Calculated properties

crystal	space group	system	functional	remark	result
OH-terminated α-cristobalite SiO2(101) with 4.9 OH nm⁻² as single silanols	-	reaction Zn-O-H* + SiH3(NiPr2) → Zn-O-SiH3* + HNiPr2 (next cycle's ligand exchange; following O-H* + ZnMe2 → O-ZnMe* + CH4 and then O-ZnMe* + H2O → O-Zn(OH)* + CH4; the grafted Zn is bonded to one O and one OH of the surface), lateral cell size 1.63 nm²	rev-vdW-DF2//r²SCAN+rVV10	not checked against measurements; the reference surface relaxed to a lower form	adsorption energy before reaction (negative if bound) -0.73 eV; reaction energy (from the separated reactants to the separated products) -0.53 eV; reaction energy (from the separated reactants to the adsorbed products, before desorption) -0.95 eV; desorption energy of the gaseous product 0.42 eV
GaN(10-10), with one OH on each top Ga and one H on each top N	-	N atom (in C8H25HfN4; bonded to 2 C and Hf; one of 3 alike) of reacted Hf(NMe2)4 (split into C6H18HfN3 (on O) and C2H7N (with H from the slab, with no bond to the surface)), coverage 1.01 per nm²	HSE06 ΔSCF on r²SCAN+rVV10 geometries	its lab check passed, but had no case like this; other products may be lower	core-level N 1s binding energy (from the vacuum level of the adsorbate-free surface, calibrated to one measured line) 401.64 eV; core-level N 1s binding-energy shift (relative to the substrate's own line) -0.69 eV
CHOH adsorbed on Ru(0001) with an O precoverage of 9.8 nm⁻²	-	lateral cell area: 1.02 nm²	rev-vdW-DF2	this method missed its lab check on clean surfaces; an adsorbed state may be short-lived	change in adsorption energy from the clean surface (positive if weaker) 0.18 eV
zinc-blende boron nitride	-	B_N, charge +1, spin 1/2, about Cs symmetry, nucleus: N with 4 B at 1.54 to 1.59 Å, 2.39 Å from the atom with the most spin	r²SCAN on HSE06 geometries	the ground state is unsure	quadrupole coupling eQVzz/h of ¹⁴N 0.74 MHz; net spin on the atom (in its Voronoi cell) 0.047 electrons
Os2Al3	I4/mmm	freestanding 0.44-nm-thick (110)-oriented thin film, 2-layer slab	RPBE on rescaled r²SCAN geometries	this method missed its lab check on elements' work functions	work function 4.43 eV
amorphous SiO2 with one OH group to six Si (modelled as Si36O75H6)	-	reaction Si-OH + HBr → Si-Br + H2O of one molecule with one Si-OH bond, at one 1.61 Å bond picked as typical, with the attacked Si bonded to 4 O, and the leaving O to 1 H and 1 Si at an angle of 125° to the bond	rev-vdW-DF2 on r²SCAN+rVV10 geometries	not checked against measurements; the glass is a bond-switching model	energy of the molecule beside the bond before it reacts (relative to the free gas and the empty glass) -0.32 eV
4H-silicon carbide	P63mc	Al_C, 4H, Al on the C(h) site, off-center (interstitial–vacancy-like), q = +4, 1 unpaired electron, 1×10²⁰ cm⁻³, no free-carrier scattering, direction-averaged	r²SCAN + T-matrix and Boltzmann transport	this method missed its lab check on dopants that give free carriers; the defect's scattering is probably a little low; leaves out scattering by the defect's spin or reorientation; rough, as its electronic state depends on the k-points	lattice thermal conductivity at 300 K (with only the defect's force-constant change) 129 W/(m K)
beta-silicon nitride	P63/m	Al_Si–Al_Si center, lowest-energy configuration for each charge state	r2SCAN meta-GGA	not checked against measurements	relaxation volume (charge 0) 7.1 Å³; slope of the formation energy with tensile biaxial strain in the (001) plane (charge 0) -316 meV/%; slope of the formation energy with tensile strain under uniaxial stress along [100] (charge 0, minimum over orientations) -116 meV/%; slope of the formation energy with tensile strain under uniaxial stress along [100] (charge 0, maximum over orientations) -75 meV/%
amorphous-phase GeSe2	-	reaction Ge-Se + NH3 → Ge-NH2 + H-Se of one molecule with one Ge-Se bond, at one 2.4 Å bond picked for a low product, with the attacked Ge bonded to 4 Se, and the leaving Se to 1 Se and 1 Ge at an angle of 108° to the bond	r²SCAN on r²SCAN+rVV10 geometries	not checked against measurements; a learned potential made the glass	energy of the molecule beside the bond before it reacts (relative to the free gas and the empty glass) 0.51 eV
NH2/H-terminated AlN(10-10) (one NH2 on each top-layer Al, one H on each top-layer N)	-	B atom (bonded to 3 Cl, and to N of the surface) of intact adsorbed BCl3, θ = 1.08 nm⁻²	r²SCAN ΔSCF on r²SCAN+rVV10 geometries	its lab check passed, but had no case like this	core-level B 1s binding energy (from the vacuum level of the adsorbate-free surface, calibrated to one measured line) 196.74 eV
gaseous Co(MeCp)(chd)	-	name: (1,3-cyclohexadiene)(methylcyclopentadienyl)cobalt	binary-encounter-Bethe (BEB) theory on G0W0 levels//ωB97X-D3(BJ)	not checked against measurements	peak total electron-impact ionization cross section 35.3 Å²; electron energy at the peak of the ionization cross section 77 eV
amorphous InGaZnO4 quenched at 3 K/ps	-	Ga atom (neighbours O at 1.84, 1.84 and 1.87 Å; H at 1.62 Å; nearest metal Ga at 3.01 Å; 1.62 Å from the defect) at an O vacancy holding one H (charge 0; as H on metal; the missing O was bonded to 1 In, 1 Ga and 2 Zn; nearest metals Ga at 2.0 Å, In at 2.1 Å, Zn at 2.1 Å, Ga at 2.9 Å and Zn at 3.3 Å)	HSE06 on r²SCAN geometries	not checked against measurements; a learned potential made the glass; this method's Ga and In couplings were 30 to 70% too small in two measured radicals; the isotropic part lacks core polarization; this form is never the stable one in HSE06	isotropic ⁶⁹Ga hyperfine coupling 137 MHz; principal ⁶⁹Ga hyperfine value (smallest in size) 130 MHz; principal ⁶⁹Ga hyperfine value (middle in size) 131 MHz; principal ⁶⁹Ga hyperfine value (largest in size) 149 MHz